Simulation summary

hexagonal BaBr₂, T/K = 300
functional: r2SCAN+rVV10
heat-carrier mean free path (median): 4.4 nm
thermal-conductivity-weighted median phonon group velocity: 1.5 km/s
median τ_ph (heat carriers): 2.6 ps

BaAl4O7 [Pnma], at 600 K
functional: r2SCAN
heat-carrier mean free path (median): 0.99 nm
thermal-conductivity-weighted median phonon group velocity: 1.9 km/s
median τ_ph (heat carriers): 0.54 ps

orthorhombic LaRhO₃, T/K = 300
functional: r2SCAN
heat-carrier mean free path (median): 30 nm
thermal-conductivity-weighted median phonon group velocity: 2.8 km/s
median τ_ph (heat carriers): 10 ps

KSbSeS [#2], T/K = 300
functional: r2SCAN+rVV10
heat-carrier mean free path (median): 13 nm
thermal-conductivity-weighted median phonon group velocity: 1.7 km/s
median τ_ph (heat carriers): 8.2 ps

ZnAu₂O₄ [#141], T/K = 600
functional: r2SCAN
heat-carrier mean free path (median): 13 nm
thermal-conductivity-weighted median phonon group velocity: 2.4 km/s
median τ_ph (heat carriers): 5.8 ps

Y₂Ru₂O₇ [#227], T/K = 300
functional: r2SCAN
heat-carrier mean free path (median): 110 nm
thermal-conductivity-weighted median phonon group velocity: 3.7 km/s
median τ_ph (heat carriers): 24 ps

Cu3TaTeS3 [R3m], at 600 K
functional: r2SCAN
heat-carrier mean free path (median): 29 nm
thermal-conductivity-weighted median phonon group velocity: 2.0 km/s
median τ_ph (heat carriers): 15 ps

HfTiO4 [P-1], at 600 K
functional: r2SCAN
heat-carrier mean free path (median): 8.9 nm
thermal-conductivity-weighted median phonon group velocity: 2.9 km/s
median τ_ph (heat carriers): 2.7 ps

BaSr5Te6 [C2/m], at 300 K
functional: r2SCAN+rVV10
heat-carrier mean free path (median): 31 nm
thermal-conductivity-weighted median phonon group velocity: 1.7 km/s
median τ_ph (heat carriers): 16 ps

BaY2GeN4 [Cmcm], at 300 K
functional: r2SCAN
heat-carrier mean free path (median): 46 nm
thermal-conductivity-weighted median phonon group velocity: 3.1 km/s
median τ_ph (heat carriers): 16 ps

ThNI [#129], T/K = 600
functional: r2SCAN+rVV10
heat-carrier mean free path (median): 12 nm
thermal-conductivity-weighted median phonon group velocity: 2.2 km/s
median τ_ph (heat carriers): 6.8 ps

L12 ScAl3 [Pm-3m], at 300 K
functional: r2SCAN
heat-carrier mean free path (median): 34 nm
thermal-conductivity-weighted median phonon group velocity: 3.6 km/s
median τ_ph (heat carriers): 10 ps

ZnNi4O5 [Immm], at 300 K
functional: r2SCAN+U
heat-carrier mean free path (median): 280 nm
thermal-conductivity-weighted median phonon group velocity: 3.6 km/s
median τ_ph (heat carriers): 47 ps

AuAlS₂ [#194], T/K = 300
functional: r2SCAN
heat-carrier mean free path (median): 73 nm
thermal-conductivity-weighted median phonon group velocity: 3.4 km/s
median τ_ph (heat carriers): 22 ps

RbLa₂NbO₆ [#12], T/K = 300
functional: r2SCAN
heat-carrier mean free path (median): 35 nm
thermal-conductivity-weighted median phonon group velocity: 2.6 km/s
median τ_ph (heat carriers): 12 ps

PtGaO4 [I41md], at 600 K
functional: r2SCAN
heat-carrier mean free path (median): 30 nm
thermal-conductivity-weighted median phonon group velocity: 3.3 km/s
median τ_ph (heat carriers): 7.4 ps

Ca4Ti3O10 [Pbca], at 300 K
functional: r2SCAN
heat-carrier mean free path (median): 3.0 nm
thermal-conductivity-weighted median phonon group velocity: 3.1 km/s
median τ_ph (heat carriers): 1.2 ps

Mg2GaSbN4 [Pmn21], at 300 K
functional: r2SCAN
heat-carrier mean free path (median): 340 nm
thermal-conductivity-weighted median phonon group velocity: 3.7 km/s
median τ_ph (heat carriers): 83 ps

LaV(PO4)2 [C2], at 600 K
functional: r2SCAN+U
heat-carrier mean free path (median): 3.1 nm
thermal-conductivity-weighted median phonon group velocity: 2.9 km/s
median τ_ph (heat carriers): 1.2 ps

Ba₂Cu(PO₄)₂ [#12], T/K = 600
functional: r2SCAN
heat-carrier mean free path (median): 8.4 nm
thermal-conductivity-weighted median phonon group velocity: 2.4 km/s
median τ_ph (heat carriers): 3.3 ps

Lu₂Si₂O₇ [#14], T/K = 600
functional: r2SCAN
heat-carrier mean free path (median): 27 nm
thermal-conductivity-weighted median phonon group velocity: 2.9 km/s
median τ_ph (heat carriers): 8.5 ps

CrAsSe₄ [#12], T/K = 300
functional: r2SCAN+rVV10
heat-carrier mean free path (median): 25 nm
thermal-conductivity-weighted median phonon group velocity: 2.2 km/s
median τ_ph (heat carriers): 10 ps

AgInZrS₄ [#74], T/K = 300
functional: r2SCAN
heat-carrier mean free path (median): 17 nm
thermal-conductivity-weighted median phonon group velocity: 2.0 km/s
median τ_ph (heat carriers): 8.5 ps

half-Heusler HoNiSb, T/K = 600
functional: r2SCAN
heat-carrier mean free path (median): 16 nm
thermal-conductivity-weighted median phonon group velocity: 2.4 km/s
median τ_ph (heat carriers): 7.0 ps

perovskite CaHfO₃, T/K = 300
functional: r2SCAN
heat-carrier mean free path (median): 30 nm
thermal-conductivity-weighted median phonon group velocity: 3.1 km/s
median τ_ph (heat carriers): 9.4 ps

Na₂LiIrO₄ [#10], T/K = 300
functional: r2SCAN
heat-carrier mean free path (median): 16 nm
thermal-conductivity-weighted median phonon group velocity: 3.1 km/s
median τ_ph (heat carriers): 5.0 ps

HfZr₂Se₆ [#164], T/K = 300
functional: r2SCAN+rVV10
heat-carrier mean free path (median): 56 nm
thermal-conductivity-weighted median phonon group velocity: 2.4 km/s
median τ_ph (heat carriers): 18 ps

Ca₂BiH [#129], T/K = 300
functional: r2SCAN
heat-carrier mean free path (median): 18 nm
thermal-conductivity-weighted median phonon group velocity: 2.1 km/s
median τ_ph (heat carriers): 9.1 ps

BiSiSe₃ [#148], T/K = 300
functional: r2SCAN+rVV10
heat-carrier mean free path (median): 60 nm
thermal-conductivity-weighted median phonon group velocity: 1.8 km/s
median τ_ph (heat carriers): 32 ps

Cs₂Sn₂O₃ [#62], T/K = 300
functional: r2SCAN+rVV10
heat-carrier mean free path (median): 20 nm
thermal-conductivity-weighted median phonon group velocity: 1.5 km/s
median τ_ph (heat carriers): 14 ps

Cd₄OS₃ [#31], T/K = 300
functional: r2SCAN
heat-carrier mean free path (median): 74 nm
thermal-conductivity-weighted median phonon group velocity: 1.7 km/s
median τ_ph (heat carriers): 43 ps

K2Te3 [Pnma], at 300 K
functional: r2SCAN+rVV10
heat-carrier mean free path (median): 12 nm
thermal-conductivity-weighted median phonon group velocity: 1.5 km/s
median τ_ph (heat carriers): 7.1 ps